Compound, Space group, Method, Result
ScCa4Te5, No. 139, r2SCAN+rVV10, DOS at EF 0.26 per eV per atom
AuZrMg, No. 189, DFT (r2SCAN), hyperbolic window width 0.00 eV; average interband ε₂ between 800 and 2500 nm 37